Calculated properties

Within DFT-PBEsol, Sr3Au2Ga4 in C2/m is found to have a N(E) within ~0.2 eV of EF of 0.485 states/eV per atom, a Hill-averaged shear modulus GH of 23.89 GPa, an E_VRH of 60.29 GPa, a Hill-averaged Poisson ratio of 0.262, a polycrystalline longitudinal sound velocity of 3.203 km/s and a polycrystalline transverse sound velocity of 1.819 km/s.

The point defect V_La^{×} (next to 6 Te) in La3Te2S in #164 (24-atom cell) was studied in DFT (LDA), where its N(E) within ~0.4 eV of EF equals 0.587 states/eV per atom.

Pd2Co8Fe3 in #12 was studied in EAM (force field), where its Hill-averaged shear modulus GH equals 49.16 GPa, its E_VRH equals 133.9 GPa, its highest Gamma-point phonon wavenumber of the calculated cell equals 274.3 cm⁻¹, its Hill-averaged Poisson ratio equals 0.362, its polycrystalline longitudinal sound velocity equals 4.989 km/s and its polycrystalline transverse sound velocity equals 2.322 km/s.

Within TPSS, SnMgN2 in #122 is found to have a directionally averaged hole effective mass (harmonic mean) of 0.346 m_0.

Re2TiS3Se3 in #8 was studied in HSE06+D3(BJ) (remark: doubtful), where its directionally averaged hole effective mass (harmonic mean) equals 1.498 m_0.

Sn2Ba2S5O in #139 was studied in DFT (r2SCAN), where its volume per atom equals 23.6 Å^3/atom.

Within DFT (r2SCAN), Zn2TiHf7Ge2C4 in #39 (far pair) is found to have a shortest Ti–Ti distance of 5.732 angstrom.

The point defect V_Y^{×} (next to 4 Cu, 3 Ga and 1 Zn) in GaZnCu2Y4 in #166 (32-atom cell, from the pure elements) was studied in DFT-PBEsol (remark: doubtful), where its formation energy E_f equals 2.25 eV.

Within DFT-PBEsol, the (010) surface of Na2TiNi2S4 in C2/m (3.5 Å film) is found to have a mean nearest-neighbour distance of 2.274 angstrom, a film thickness (nucleus to nucleus) of 4.239 angstrom and a smallest interatomic separation of 2.121 angstrom.

Within hybrid DFT (HSE06), the point defect V_Pd^{×} (site 3 of 4) in InCu4Pd7 in #2 (24-atom cell) is found to have a N(E) within ~0.4 eV of EF of 0.264 states/eV per atom.

Within hybrid DFT (HSE06), the SnNi2Zr2(100) surface in #136 (14.0 Å film) is found to have a N(E) within ~0.2 eV of EF of 0.483 states/eV per atom.

orthorhombic GaLaO3 in #62 was studied in hybrid DFT (HSE06), where its computed max. energy gap near EF equals 5.426 eV and its computed electronic gap between occupied and empty levels equals 5.426 eV. Experimentally, it has a band gap of 4.4 eV (orthorhombic perovskite).

The point defect Cd_Rh (site 1 of 2) in RhNb in #51 (1 in 12) was studied in hybrid DFT (HSE06), where its substitution energy E_sub equals 2.08 eV.

Within DFT (LDA), CuAuLa2 in #31 is found to have a computed band gap Eg of 0.00 eV.

Within DFT-PBEsol, NaPSe3 in #12 is found to have a volume per atom of 24.9 Å^3/atom.

A neutral P-on-As antisite (site 2 of 3) in Ga7P3As3Sb in Cm (42-atom cell, from the pure elements) was studied in DFT (r2SCAN), where its formation energy E_f equals -0.09 eV.